Calculated properties

[r2SCAN] TiTa3 [P4/mmm]: volume = 17.8 Å³/atom
[HSE06] Ag2LiAsTe4 [I-4]: hole mass (harmonic mean over directions) = 0.246 m_e
[r2SCAN] YWO4 [Cmmm], -2% biaxial strain in the (001) plane: lattice constant a = 6.664 Å, lattice constant b = 6.802 Å, lattice constant c = 3.350 Å, density = 7.365 g/cm³, mean distance to the nearest neighbour = 1.988 Å, shortest distance from O to its first shell of neighbours = 1.872 Å
[LDA] CaAg4P2 [Cmmm], at 5 GPa: density of states within about 0.2 eV of the Fermi level = 0.233 states/eV per atom
[PBEsol] Be2Au [Fd-3m]: density of states within about 0.2 eV of the Fermi level = 0.129 states/eV per atom, Drude plasma energy (mean over directions) = 6.020 eV, resistivity times mean free path, ρλ (mean over directions) = 14.90 10⁻¹⁶ Ω m²
[r2SCAN+rVV10] KNa2Cu3P2 [R-3m]: calculated smallest direct gap = 0.645 eV
[r2SCAN] Ga7P2As3Sb2 [R3m]: energy of formation = -0.36 eV/atom
[r2SCAN] Ga4SbAsBi2 [I-4]: density = 6.473 g/cm³, mean distance to the nearest neighbour = 2.572 Å, lattice constant a = 6.129 Å, lattice constant c = 12.20 Å, mean distance from Sb to its 4 nearest neighbours = 2.652 Å, mean distance from As to its 4 nearest neighbours = 2.491 Å
[r2SCAN] Pt2Te [P63/mmc], +1.5% uniaxial strain along [1-100]: lattice constant a = 3.948 Å, lattice constant c = 8.814 Å, density = 14.61 g/cm³, mean distance to the nearest neighbour = 2.695 Å, shortest distance from Pt to its first shell of neighbours = 2.695 Å, longest distance from Pt to its first shell of neighbours = 2.919 Å
[LDA] β-AgAlO2: calculated smallest direct gap = 1.058 eV
[HSE12s] TiAs [P-6m2]: density of states within about 0.2 eV of the Fermi level = 0.201 states/eV per atom, spin polarisation near the Fermi level = 28.21 %, largest spin moment on one atom = 0.738 μB
[HSE06] KScIn2I5Cl [P1]: volume = 43.5 Å³/atom
[PBEsol] Ta3SnPb2Se6 [P-62m]: density of states within about 0.4 eV of the Fermi level = 0.410 states/eV per atom, highest zone-centre vibration of the computed cell = 279.7 cm⁻¹, energy of mixing from TaSnSe2 and TaPbSe2 in the P-6m2 structure = 1.604 meV/atom
[rev-vdW-DF2] BaIrGa2 [R-3m]: density of states within about 0.2 eV of the Fermi level = 0.714 states/eV per atom, mean Fermi velocity = 5.110 10⁵ m/s
[HSE06] Ca3SnF2 [Cmcm]: lowest optical phonon at the zone centre (negative if imaginary) = 50.06 cm⁻¹
[PBEsol] zinc-blende AlAs [F-43m], +0.75% biaxial strain in the (001) plane: energy relative to the unstrained cell = 0.818 meV/atom, mean in-plane stress, positive in tension = 0.785 GPa
[r2SCAN+rVV10] Zr2PtS2Se4 [P3m1]: mean electron mass = 0.57 m_e
[PBEsol] ordered W0.5Mo0.5Ru [P4/mmm]: elastic Debye temperature = 421.0 K
[SevenNet-0+D3(BJ) (machine-learned potential)] IrSnS [P21/c]: bulk modulus = 134 GPa
[rev-vdW-DF2] Hf3TaN4 [Pmm2], +0.75% uniaxial strain along [100]: density of states within about 0.2 eV of the Fermi level = 0.313 states/eV per atom
[r2SCAN] FeCo2NiB2 [Fmm2]: net moment = 0.94 μB/atom
[PBEsol] ZnGa2ZrN4 [I-4]: volume = 12.4 Å³/atom
[r2SCAN] CdAl2SeTe3 [P1]: mean electron mass = 0.21 m_e
[PBEsol+D3(BJ)] AgCu2InS4 [I-42m]: density of states within about 0.2 eV of the Fermi level = 0.624 states/eV per atom
[HSE06] In2MnCdF6 [Fm-3m] (remark: not the ground state; doubtful): hole mass (harmonic mean over directions) = 1.645 m_e
[rev-vdW-DF2] Sc2Ni2Si [Immm]: density of states within about 0.2 eV of the Fermi level = 0.819 states/eV per atom
[r2SCAN+D3(BJ)] W2NbS3Se3 [Cm]: volume = 19.6 Å³/atom
[PBEsol] CaInAlS4 [Cmcm]: lowest optical phonon at the zone centre (negative if imaginary) = 12.90 cm⁻¹, mean electronic relative permittivity = 5.280, long-wavelength refractive index (mean over directions) = 2.298
[PBEsol] SrIrGe3 [I4mm] (remark: without LO-TO splitting): top optical phonon = 243 cm-1
[optB88-vdW+U] CuCdAlS3 [Cm]: calculated smallest direct gap = 0.999 eV
[r2SCAN] orthorhombic BaSi2 [Pnma], +0.5% uniaxial strain along [001]: calculated band gap = 1.03 eV; vs measured: unstrained BaSi2 (Pnma): band gap 1.3 eV
[HSE06] Cu3AsTe4 [I-42m], -2% uniaxial strain along [100]: calculated band gap = 0.00 eV